First-principles data

aqueous cleavage of the Ti-N bond of Ti(OH)3-NHTi(OH)3 (a cluster model of the oxidised surface of a nitride of Ti) by NH2OH (by its O), 3 additional explicit waters, etchant concentration 1 mol/L, via initial coordination of the entering group to the metal by ωB97M-V/SMD//B3LYP-D4 (remark: this method missed its lab check; the change with temperature is unreliable; rough, as its top isn't a saddle; the metal has fewer neighbors than in many solids, so may react far more easily than its film; the metal may hold too few waters; ωB97M-V's barriers on metals are below measured ones; forms with a further bridge, which can be much lower, were left out) → Gibbs free energy of activation ΔG‡ at 80 °C for the greatest climb from the reactants or any previously reached minimum 19.1 kJ/mol, log10 of the per-bond transition state theory rate in s⁻¹ at 80 °C in 1 M etchant 10.0
bilayer of α-In2Se3-type Al2Te3 (fourfold side down) on α-In2Se3-type Al2Te3 (fourfold side up) in AcBbA CbBaC stacking, registry given bottom first, anions in caps by optB86b-vdW (remark: not checked against measurements) → valence band edge E_v relative to the vacuum above the top surface -5.664 eV, conduction-band minimum (CBM) measured from the upper-surface vacuum level -4.892 eV